Calculated properties

stannite silver zinc tin sulfide, +1.5% biaxial strain in the (110) plane
functional: optB88-vdW
mean atomic volume: 24.3 A^3/atom

PbZnTe2 (R-3m)
functional: MACE-MPA-0 (machine-learned potential)
mean atomic volume: 29.2 A^3/atom

ε-FeSi-type nickel monosilicide, +3.6% uniaxial strain along [111]
functional: MACE-MPA-0 (machine-learned potential)
energy relative to the unstrained structure: 7.478 meV/atom
σ (uniaxial, tension positive): 5.750 GPa

Si3Ge5 (P-43m)
functional: GFN1-xTB (tight binding)
min. optical phonon freq. at Γ (imag. as negative): 69.57 1/cm

barium calcium titanium oxide (BaCaTi2O6) (P4/mmm), +0.5% biaxial strain in the (001) plane
functional: PBEsol
lattice parameter a: 3.928 angstrom
lattice parameter c: 7.777 angstrom
crystallographic density Dx: 5.109 g/cm3
mean nearest-neighbour distance: 2.099 angstrom
shortest Ti nearest-neighbour distance: 1.887 angstrom
largest Ti–ligand distance in the first coordination shell: 2.002 angstrom

magnesium zinc sulfide (MgZn3S4) (R-3m)
functional: PBE
heat of formation: -0.73 eV atom⁻¹

silver niobium phosphide (AgNbP2) (R-3m)
functional: PW91
mean density of states in a window of roughly ±0.2 eV centred on EF: 0.369 states/eV per atom
mean magnitude of the group velocity on the Fermi surface: 3.528 10⁵ m/s

barium lead niobium oxide (BaPbNb2O6) (P4mm), +2% biaxial strain in the (001) plane
functional: CHGNet 0.3.0 (machine-learned potential)
energy relative to the unstrained structure: 7.242 meV/atom
average in-plane normal stress (+ tensile, − compressive): 4.043 GPa

tantalum niobium phosphide (TaNb2P3) (I4/mmm)
functional: SevenNet-l3i5 (machine-learned potential)
remark: doubtful: it relaxed to a cell whose proportions differ from the given one's by over 8%
c44: 27.87 GPa
Voigt-Reuss-Hill Poisson ratio ν_VRH: 0.355
polycrystalline longitudinal elastic wave velocity vl: 5.113 km s⁻¹
S-wave velocity of the polycrystalline material: 2.425 km s⁻¹
elastic Debye temperature θD: 317.4 K

nitratine (NaNO3) (R-3c), +1.2% biaxial strain in the (0001) plane
functional: PBEsol
lattice parameter a: 5.174 angstrom
lattice parameter c: 16.22 angstrom
crystallographic density Dx: 2.252 g/cm3
mean nearest-neighbour distance: 1.491 angstrom
shortest O nearest-neighbour distance: 1.262 angstrom
largest O–ligand distance in the first coordination shell: 1.262 angstrom
observed: unstrained NaNO3 (R-3c): density = 2.257 g/cm³ (given as specific gravity); unstrained NaNO3 (calcite type, R-3c): a = 5.07, c = 16.82 Å (298 K)

gallium aluminum nitride (Ga3AlN4) (P-43m), +1.6% biaxial strain in the (001) plane, other dimensions held
functional: PET-MAD-S 1.6+D3(BJ) (machine-learned potential)
remark: without LO-TO splitting
top zone-centre optical mode: 694 1/cm

GeSi7 (Amm2), at 1.5 GPa
functional: PET-OMAD-S (machine-learned potential)
remark: without LO-TO splitting
top zone-centre optical mode: 506 1/cm

Na-Pd-Ga compound NaPdGa6 (P4/mmm)
functional: MACE-MPA-0 (machine-learned potential)
mean atomic volume: 19.9 A^3/atom

silver aluminum indium telluride (Ag2AlInTe4) (I-4), +1.6% biaxial strain in the (001) plane, other dimensions held
functional: HSE06@PBE
calculated band-gap energy: 1.28 eV

GaGeSbTe4 (I-4m2)
functional: RPBE
mean density of states in a window of roughly ±0.2 eV centred on EF: 0.465 states/eV per atom

lead gallium oxide (PbGa2O4) (Cc), -0.75% biaxial strain in the (001) plane
functional: PBE0@PBE
calculated min. direct gap: 5.591 eV